Computed values

Within transition-state theory on r2SCAN+rVV10 (no better than guessing on published processes), the initial uptake of tricarbonyl(trimethylenemethane)ruthenium after the inhibitor butanal (100 Pa; a layer with a one-molecule gap in each cell wherever it stays) on bare Ru(0001) versus amorphous SiO2 with 4.1 OH per nm² (precursor at 10 Pa) (remark: this method missed its lab check on sticking probabilities; first steps on ideal surfaces, not a film's selectivity; one patch of a glass that a learned potential made; the reference surface relaxed to a lower form; the slab has a lower form; this approach missed its lab check on selectivity; uptake on Ru(0001) is rough) is found to have an orders of magnitude by which uptake on Ru(0001) is faster than on SiO2 at 150 °C of 7.4.